Computed values

At the PBE level, a neutral zirconium antisite on the hafnium site (ZrHf) (site 2 of 2) in Hf2Si8TiZr (#6) (24-atom cell, from the pure elements) (remark: doubtful: it includes the strain energy of another functional's geometry) shows a formation energy E_f of -0.26 eV.
According to r2SCAN, a neutral Cu vacancy in stannite Cu2ZnGeS4 (I-42m) (32-atom cell, from the pure elements) has a formation energy E_f of 0.75 eV.
At the PBEsol level, a neutral oxygen vacancy defect (VO) (next to 1 La, 2 Lu and 1 Y) in La2LuO6Y (#6) (30-atom cell, from the pure elements) shows a formation energy E_f of 6.50 eV.
At the PBE level, a neutral nitrogen vacancy defect (VN) in ordered Sc0.5Ga0.5N (#166) (28-atom cell, from the pure elements) (remark: doubtful: it includes the strain energy of another functional's geometry) shows a formation energy E_f of 3.60 eV.
At the PBEsol level, a neutral titanium vacancy defect (VTi) in rutile (O2Ti) (under -1% of biaxial strain in the (001) plane, 48-atom cell, O-rich) shows a formation energy E_f of 5.63 eV.
At the PET-OMat-S (machine-learned potential) level, a neutral silicon antisite on the tin site (SiSn) in As4Mg2SiSn (#5) (under -3% of biaxial strain in the (110) plane, 32-atom cell, from the pure elements) shows a formation energy E_f of -0.14 eV.
According to AM05, a neutral bromine self-interstitial (Br_i) in BrHSr (#129) (24-atom cell, from the pure elements) (remark: doubtful: it includes the strain energy of another functional's geometry) has a formation energy E_f of 0.81 eV.
According to PBE, a neutral nitrogen vacancy defect (VN) (site 6 of 6) in GaIn5N6 (#156) (36-atom cell, from the pure elements) has a formation energy E_f of 1.74 eV.
According to vdW-DF2, a neutral P-on-As antisite (site 1 of 2) in Ga3PAs2 (P3m1) (under -0.75% of biaxial strain in the (0001) plane ({111} on the underlying cubic axes), 24-atom cell, from the pure elements) (remark: doubtful: it includes the strain energy of another functional's geometry) has a formation energy E_f of -0.40 eV.
At the PET-OMAD-S (machine-learned potential) level, neutral interstitial carbon (C_i) in Se4Ti5 (#87) (27-atom cell, Ti-rich) shows a formation energy E_f of 1.52 eV.
At the PET-OMat-S (machine-learned potential) level, a neutral Mn-on-Si antisite in Mn3Si (Fm-3m) (32-atom cell, Mn-rich) shows a formation energy E_f of 0.31 eV.
According to PET-OMat-S (machine-learned potential), a neutral sulfur vacancy defect (VS) (next to 1 Cd and 3 Zn) in ordered Cd0.5Zn0.5S (#156) (36-atom cell, from the pure elements) has a formation energy E_f of 3.01 eV.
At the PBEsol level, neutral interstitial hydrogen (H_i) in tetragonal O3W (#130) (32-atom cell, W-rich) shows a formation energy E_f of -0.63 eV.
According to r2SCAN, a neutral indium antisite on the hafnium site (InHf) in Hf3InN4 (#221) (64-atom cell, from the pure elements) (remark: doubtful) has a formation energy E_f of 4.15 eV.
At the r2SCAN level, a neutral titanium vacancy defect (VTi) in Mg2O6SiTi (#146) (40-atom cell, from the pure elements) shows a formation energy E_f of 15.03 eV.
According to WC, a neutral B vacancy (site 2 of 2) in InGaB2N4 (I-4) (32-atom cell, from the pure elements) (remark: doubtful: it includes the strain energy of another functional's geometry) has a formation energy E_f of 8.15 eV.
According to LDA, a neutral silicon vacancy defect (VSi) (next to 4 Co) in Co2NiSi6 (#139) (45-atom cell, from the pure elements) (remark: doubtful: it includes the strain energy of another functional's geometry) has a formation energy E_f of 2.88 eV.
At the PET-MAD-S 1.6 (machine-learned potential) level, a neutral copper vacancy defect (VCu) (5-fold site) in Cu2Sb2Sr (#129) (30-atom cell, from the pure elements) shows a formation energy E_f of 0.00 eV.
According to PBE, a neutral nitrogen vacancy defect (VN) (next to 1 Al and 3 Ga) in Al2GaN3 (#156) (24-atom cell, from the pure elements) (remark: doubtful: it includes the strain energy of another functional's geometry) has a formation energy E_f of 3.38 eV.
According to PET-OMat-S (machine-learned potential), a neutral tin vacancy defect (VSn) (site 2 of 2) in CdMgO6Sn2 (#146) (40-atom cell, from the pure elements) has a formation energy E_f of 10.03 eV.
At the PBE level, neutral interstitial hydrogen (H_i) in O5Ta2 (#55) (28-atom cell, O-rich) shows a formation energy E_f of 1.12 eV.
At the PBEsol level, a neutral O interstitial in CSi3 (Pm) (24-atom cell, C-rich) shows a formation energy E_f of -3.28 eV.
According to SevenNet-l3i5 (machine-learned potential), a neutral platinum vacancy defect (VPt) in MnP-type PtSi (under -2% of biaxial strain in the (001) plane, 32-atom cell, Pt-rich) has a formation energy E_f of 1.42 eV.
According to PBE, a neutral nitrogen vacancy defect (VN) (site 1 of 2) in AlN6Sc3Y2 (#12) (36-atom cell, from the pure elements) has a formation energy E_f of 2.91 eV.
At the LDA level, a neutral H interstitial in NaH (I4/mmm) (under +1% of biaxial strain in the (001) plane, 32-atom cell, H-rich) (remark: doubtful: it includes the strain energy of another functional's geometry) shows a formation energy E_f of 1.43 eV.
At the PET-OMAD-S (machine-learned potential) level, a neutral nitrogen vacancy defect (VN) (next to 4 Hf and 2 Zr) in HfN3Zr2 (#139) (30-atom cell, from the pure elements) shows a formation energy E_f of 3.43 eV.
According to PBE, a neutral oxygen vacancy defect (VO) (site 1 of 2) in ordered Ge0.5Si0.5O2 (#20) (24-atom cell, from the pure elements) has a formation energy E_f of 3.81 eV.
At the PET-OMat-S (machine-learned potential) level, a neutral antimony vacancy defect (VSb) (site 2 of 2) in AsIn3Sb2 (#44) (under -0.75% of biaxial strain in the (100) plane ({110} on the underlying cubic axes), 30-atom cell, from the pure elements) shows a formation energy E_f of 1.49 eV.
According to PBE, a neutral cesium vacancy defect (VCs) in ordered Cs0.5Rb0.5H (#166) (28-atom cell, from the pure elements) has a formation energy E_f of 2.47 eV.
According to LDA, a neutral Al vacancy (next to 6 Al and 6 Cu) in η2-AlCu (C2/m) (30-atom cell, Cu-rich) (remark: doubtful: it includes the strain energy of another functional's geometry) has a formation energy E_f of 1.29 eV.
According to PBEsol+D3(BJ), a neutral phosphorus antisite on the sulfur site (PS) in GaPSZn (#160) (28-atom cell, from the pure elements) (remark: doubtful: it includes the strain energy of another functional's geometry) has a formation energy E_f of 2.30 eV.
According to PBE+D3, a neutral Ge-on-Sn antisite (4-fold site) in GeSn5N8 (F-43m) (28-atom cell, from the pure elements) (remark: doubtful: it includes the strain energy of another functional's geometry) has a formation energy E_f of -0.06 eV.